Q: What does r²SCAN give for Ca2Au3Al4Ge2 in Cmmm?
A: The volume-specific absorption cross-section σ_abs/V of a small sphere in H₂O (400–700 nm) is 19 μm²/μm³ and the volume-specific absorption cross-section σ_abs/V of a small sphere in H₂O (700–1350 nm) is 7.4 μm²/μm³.

Q: What does r²SCAN give for PdAuSn₄ in P4/mmm?
A: The volume-specific absorption cross-section σ_abs/V of a small sphere in H₂O (400–700 nm) is 16 μm²/μm³ and the volume-specific absorption cross-section σ_abs/V of a small sphere in H₂O (700–1350 nm) is 3.2 μm²/μm³.

Q: What does r²SCAN give for Ti₂MoZn in P4/mmm?
A: The volume-specific absorption cross-section σ_abs/V of a small sphere in H₂O (400–700 nm) is 10 μm²/μm³ and the volume-specific absorption cross-section σ_abs/V of a small sphere in H₂O (700–1350 nm) is 5.5 μm²/μm³.

Q: What does r²SCAN give for Pd₅GaBi in P4/mmm?
A: The volume-specific absorption cross-section σ_abs/V of a small sphere in H₂O (400–700 nm) is 16 μm²/μm³ and the volume-specific absorption cross-section σ_abs/V of a small sphere in H₂O (700–1350 nm) is 3.1 μm²/μm³.

Task: estimate the r²SCAN result for Nb5Au4Si4 in I4/m.
Answer: volume-specific absorption cross-section σ_abs/V of a small sphere in H₂O (400–700 nm) 13 μm²/μm³ and volume-specific absorption cross-section σ_abs/V of a small sphere in H₂O (700–1350 nm) 4.5 μm²/μm³

Q: What does r²SCAN give for Zr₃NiRh₂Ga₃ in P-62m?
A: The volume-specific absorption cross-section σ_abs/V of a small sphere in H₂O (400–700 nm) is 11 μm²/μm³ and the volume-specific absorption cross-section σ_abs/V of a small sphere in H₂O (700–1350 nm) is 4.0 μm²/μm³.

Task: estimate the r²SCAN result for Pd₅Te in Cmmm.
Answer: volume-specific absorption cross-section σ_abs/V of a small sphere in H₂O (400–700 nm) 17 μm²/μm³ and volume-specific absorption cross-section σ_abs/V of a small sphere in H₂O (700–1350 nm) 4.2 μm²/μm³

Q: What does r²SCAN give for La₂Pt₄Ga₃Si in P-4m2?
A: The volume-specific absorption cross-section σ_abs/V of a small sphere in H₂O (400–700 nm) is 22 μm²/μm³ and the volume-specific absorption cross-section σ_abs/V of a small sphere in H₂O (700–1350 nm) is 5.7 μm²/μm³.